DFT results

[DFT-LDA] PrNiGe3 (I4mm) (remark: 4f levels left out): calculated energy band gap = 0.0 eV
[DD-r²SCANH with spin-orbit coupling] MgIn10Se8S8 (R-3m): calculated energy band gap = 1.2 eV
[HSE06 with spin-orbit coupling] Cu2S (dicopper sulfide) (P43212): calculated energy band gap = 1.7 eV; vs expt.: Cu2S (P21/c): band gap = 1.2 eV (indirect)
[r²SCAN+rVV10] Y2Zr2O6ClF (R-3m): calculated energy band gap = 2.4 eV